Computed values

[r2SCAN] Si11C (space group P3m1), arsenic at the silicon position (site 4 of 11), doped with 9.09% arsenic: length of lattice vector a = 3.736 Å, c = 18.62 Å, mean distance between the dopant and its 4 nearest neighbours = 2.395 Å, volume change per atom = 1.301 %
[r2SCAN] K4Cu2SbBi (space group Amm2), Hg substituting for Cu, 1 in 8: length of lattice vector a = 6.334 Å, unit cell dimension b = 10.62 Å, c = 8.074 Å, mean distance between the dopant and its 3 nearest neighbours = 2.864 Å, volume change per atom = 1.894 %
[r2SCAN] La6RuNi4Al3Sn (space group P-6m2): length of lattice vector a = 9.596 Å, c = 4.269 Å
[r2SCAN] beta-In2S3: length of lattice vector a = 7.678 Å, c = 32.64 Å; vs measured: a = 10.774 Å (β, tetragonal face-centred cell, c/a = 3.0)
[r2SCAN] Ga3Al2P5 (space group C2), silicon at the phosphorus position (site 3 of 3), site fraction 1/15: length of lattice vector a = 12.26 Å, unit cell dimension b = 5.456 Å, c = 8.667 Å, mean distance between the dopant and its 4 nearest neighbours = 2.389 Å, volume change per atom = 0.714 %
[HSE06] β-KP2BiSe6: length of lattice vector a = 7.027 Å, unit cell dimension b = 7.925 Å, c = 10.46 Å
[HSE06] AgCNS (space group Pnnm), Sb substituting for S, 1 in 16: length of lattice vector a = 7.327 Å, unit cell dimension b = 11.57 Å, c = 4.223 Å, average distance from the dopant site to its nearest neighbor = 2.107 Å, volume change per atom = 1.562 %
[r2SCAN] BiSbTe2Se, 2D form: length of lattice vector a = 4.265 Å, unit cell dimension b = 7.379 Å, height difference Δz between the highest and lowest atoms = 7.623 Å
[r2SCAN] Sr2AgZn (space group P4/mmm): length of lattice vector a = 3.904 Å, c = 7.713 Å
[r2SCAN] LiCa3SbO6 (space group R-3c), Ge substituting for Sb, 1 in 4: length of lattice vector a = 9.319 Å, c = 10.77 Å, mean distance between the dopant and its 6 nearest neighbours = 1.900 Å, volume change per atom = -1.937 %
[r2SCAN] LaCoC (space group P42/mmc): length of lattice vector a = 3.646 Å, c = 7.745 Å
[HSE06] LiMnO2 (space group Fddd), Zn substituting for Li, 1 in 8: length of lattice vector a = 8.064 Å, unit cell dimension b = 8.081 Å, c = 9.219 Å, mean distance between the dopant and its 6 nearest neighbours = 2.133 Å, volume change per atom = 1.987 %
[r2SCAN] Sr2Au6Ge3 (space group P31m), zinc at the gold position (3-fold site), site fraction 1/18: length of lattice vector a = 7.855 Å, c = 4.524 Å, mean distance between the dopant and its 3 nearest neighbours = 2.677 Å, volume change per atom = -0.081 %
[r2SCAN] SrNi2As2O8 (space group R-3), nitrogen at the oxygen position (4-fold site), site fraction 1/32: length of lattice vector a = 4.931 Å, c = 22.39 Å, average distance from the dopant site to its nearest neighbor = 1.757 Å, volume change per atom = 0.427 %
[r2SCAN] Ti5In (space group Amm2): length of lattice vector a = 4.790 Å, unit cell dimension b = 2.970 Å, c = 15.14 Å, ρ_calc = 5.462 g/cm3, avg. NN distance rNN = 2.872 Å, smallest interatomic separation = 2.820 Å
[r²SCAN+D3(BJ)] TiPSe4 (space group P2/m): length of lattice vector a = 6.025 Å, unit cell dimension b = 3.439 Å, c = 6.334 Å, ρ_calc = 4.995 g/cm3, avg. NN distance rNN = 2.499 Å, mean interatomic distance between phosphorus and its 6 nearest neighbouring atoms = 2.489 Å
[r2SCAN] InGaP2 (space group Cm), tin at the indium position (site 1 of 2), doped with 12.5% tin: length of lattice vector a = 13.29 Å, unit cell dimension b = 4.003 Å, c = 7.034 Å, mean distance between the dopant and its 4 nearest neighbours = 2.570 Å, volume change per atom = 0.914 %
[r2SCAN] GeS2 (space group I-42d), carbon at the germanium position, site fraction 1/10: length of lattice vector a = 5.628 Å, c = 8.855 Å, mean distance between the dopant and its 4 nearest neighbours = 1.845 Å, volume change per atom = -3.047 %
[r2SCAN] Sc3GeS2 (space group P-3m1): length of lattice vector a = 3.759 Å, c = 9.270 Å
[HSE06] BeH2 (space group I-42d): length of lattice vector a = 4.010 Å, c = 6.046 Å, ρ_calc = 0.754 g/cm3, avg. NN distance rNN = 1.425 Å, smallest interatomic separation = 1.425 Å; vs measured: BeH2 (amorphous): density = 0.65 g/cm³ (298 K)
[r2SCAN] ScZrSnC (space group P-6m2), P substituting for C, 1 in 8: length of lattice vector a = 3.411 Å, c = 14.73 Å, mean distance between the dopant and its 6 nearest neighbours = 2.470 Å, volume change per atom = 2.259 %
[r2SCAN] Li2CuAsS4 (space group I-42m): length of lattice vector a = 5.266 Å, c = 11.09 Å
[r2SCAN] BaIrIn4 (space group Pmma), mercury at the indium position (next to 2 Ir), site fraction 1/16: length of lattice vector a = 8.732 Å, unit cell dimension b = 4.385 Å, c = 8.042 Å, mean distance between the dopant and its 2 nearest neighbours = 2.702 Å, volume change per atom = -0.026 %
[PBEsol] RbYO2 (space group R-3m), hafnium at the yttrium position, site fraction 1/7: length of lattice vector a = 3.432 Å, c = 19.34 Å, mean distance between the dopant and its 6 nearest neighbours = 2.131 Å, volume change per atom = -1.681 %
[r2SCAN] Ir3Pt (space group C2/m), Ag substituting for Pt, 1 in 9: length of lattice vector a = 4.744 Å, unit cell dimension b = 2.739 Å, c = 9.069 Å, mean distance between the dopant and its 12 nearest neighbours = 2.769 Å, volume change per atom = 0.220 %
[r2SCAN] Ba3PtAs4 (space group C2/m), cobalt at the platinum position, site fraction 1/5: length of lattice vector a = 7.750 Å, unit cell dimension b = 16.27 Å, c = 5.143 Å, mean distance between the dopant and its 4 nearest neighbours = 2.416 Å, volume change per atom = -0.293 %
[r2SCAN] Y2CoZn (space group P4/mmm): length of lattice vector a = 3.467 Å, c = 7.074 Å
[r2SCAN] Pd7Ge (space group Fm-3m), tin at the germanium position, site fraction 1/4: length of lattice vector a = 7.837 Å, mean distance between the dopant and its 12 nearest neighbours = 2.810 Å, volume change per atom = 1.036 %
[r2SCAN] Ti5Al2C3 MAX phase, indium at the aluminum position, doped with 16.7% indium: length of lattice vector a = 3.076 Å, c = 48.79 Å, mean distance between the dopant and its 12 nearest neighbours = 3.012 Å, volume change per atom = 1.207 %
[r2SCAN] cubic perovskite SrSiO3, barium at the strontium position, site fraction 1/8: length of lattice vector a = 3.675 Å, mean distance between the dopant and its 12 nearest neighbours = 2.643 Å, volume change per atom = 1.435 %
[r2SCAN] ZnInAlTe4 (space group I-4), lead at the indium position, site fraction 1/8: length of lattice vector a = 6.221 Å, c = 11.99 Å, mean distance between the dopant and its 4 nearest neighbours = 2.997 Å, volume change per atom = 0.774 %
[r2SCAN] Cs2ZnF5 (space group P4/mmm): length of lattice vector a = 6.427 Å, c = 4.135 Å